Simulation summary

Si, Mn_i defect, charge 0, spin 3/2, about C3v symmetry, nucleus: Si with 4 Si at 2.32 to 2.38 Å and 1 Mn at 2.48 Å, 2.48 Å from the atom with the most spin; HSE06; net spin within the atom's Voronoi cell: 0.020 electrons; spin-up minus spin-down s occupation in the atom's PAW sphere: -0.002 electrons; local p-channel spin population (PAW-sphere projection): 0.013 electrons
α-quartz SiO2, B_Si–Mg_Si pair, charge 0, spin 1/2, about C1 symmetry, nucleus: Si with 4 O at 1.59 to 1.72 Å, 2.43 Å from the atom with the most spin; PBEsol on HSE06 geometries; net spin within the atom's Voronoi cell: 0.004 electrons
monoclinic HfO2, F_O–N_i pair, charge +1, spin 1/2, on the O site with 3 Hf at a mean 2.08 Å, about C1 symmetry, nucleus: Hf with 7 O at 2.07 to 2.29 Å and 1 N at 2.27 Å, 2.27 Å from the atom with the most spin; r2SCAN on HSE06 geometries (remark: this charge is never the stable one); net spin within the atom's Voronoi cell: -0.008 electrons
4H-SiC [P63mc], Si_C defect, 4H polytype, charge +1, spin 1/2, on the quasi-cubic site of C, about C1 symmetry, nucleus: Si with 3 C at 1.85 to 1.87 Å and 1 Si at 2.22 Å, 2.22 Å from the atom with the most spin; r2SCAN on HSE06 geometries; net spin within the atom's Voronoi cell: 0.088 electrons